First-principles data

Formula; Space group; System; Functional; Result
CsGdCdSe3; Cmcm; -; r2SCAN+rVV10; "cadmium 4d band centre (filled states only, valence band top at zero) -8.01 eV; occupation n_4p per Se atom 4.9; selenium 4p band centre (filled states only, valence band top at zero) -1.55 eV"
Ca2AgIn5; Cmcm; -; r²SCAN; "bare Drude plasma energy 3.58 eV; minimum unscreened plasma energy over polarizations 2.41 eV; position of the lowest plasmon resonance 10.81 eV; plasmonic figure of merit −ε′/ε″ at 633 nm 0.36; α_s (opaque sample) 35 %; light transmittance τ_v of a 10 nm layer 17 %"
Ca2Cu4Ga3; #64; -; r²SCAN; "bare Drude plasma energy 4.70 eV; minimum unscreened plasma energy over polarizations 4.65 eV; position of the lowest plasmon resonance 12.89 eV; plasmonic figure of merit −ε′/ε″ at 633 nm 1.3; α_s (opaque sample) 26 %; light transmittance τ_v of a 10 nm layer 33 %"
TaCr4Al; F-43m; -; r²SCAN; "bare plasma frequency ω_pl 3.89 eV; rms band velocity at the Fermi level 4.22 ×10⁵ m/s; figure of merit ρ_0λ 15.0 ×10⁻¹⁶ Ω m²"
Rh7In3; C2/m; -; r²SCAN; "R(450 nm) 64 %; R(550 nm) 62 %; R(633 nm) 67 %; R(650 nm) 68 %"
Mg4NiSb; Immm; 121Sb Mössbauer spectrum; r²SCAN; "isomeric shift of Sb referred to InSb -0.52 mm/s; antimony nuclear quadrupole coupling e²Qq -5.58 mm/s; V_zz(Sb) 12.7 ×10²¹ V/m²; Sb-site field-gradient asymmetry parameter 0.51"
MnRu3Ta2; #123; -; r²SCAN; ρ × λ (worst axis) 88.8 ×10⁻¹⁶ Ω m²
Ca2LaMgN; #123; -; r2SCAN+rVV10; "V_zz(N) -4.01 ×10²¹ V/m²; N-site field-gradient asymmetry parameter 0.00; absolute value of eQV_zz/h at the nitrogen nucleus 1.98 MHz; frequency of the uppermost N NQR line 1.49 MHz"